DFT results

Calculations on Mo6PbS4Se4 (P-1) ((001) biaxial strain, ε = -0.5%) with PBE (remark: doubtful: the average over energy may be far from the value at the Fermi level itself, and can even change the other way) yield a density of states within about 0.4 eV of the Fermi level of 0.468 states/eV per atom.
Calculations on ClCrN2Zr (F222) with PBEsol yield a density of states within about 0.4 eV of the Fermi level of 0.512 states/eV per atom and a largest spin moment on one atom of 2.189 μB.
Calculations on C2TiV (P4/mmm) with PBEsol yield a density of states within about 0.4 eV of the Fermi level of 0.431 states/eV per atom.
With PBE, we obtain for CGe8Si7 (Cm) a density of states within about 0.4 eV of the Fermi level of 0.073 states/eV per atom.
With optB88-vdW, we obtain for Si3Sn (P3m1) (strained +3% in shear between [11-20] and [0001]) a density of states within about 0.4 eV of the Fermi level of 0.161 states/eV per atom.
Calculations on As3GaIn5N3 (Cm) with PBE yield a density of states within about 0.4 eV of the Fermi level of 0.068 states/eV per atom.
Calculations on AuCoSn2 (P3m1) (+1.5% (0001) biaxial strain, out-of-plane dimension fixed) with r2SCAN yield a density of states within about 0.4 eV of the Fermi level of 0.652 states/eV per atom.
With PBEsol, we obtain for Zr4Al2CN (P-3m1) a density of states within about 0.4 eV of the Fermi level of 0.377 states/eV per atom.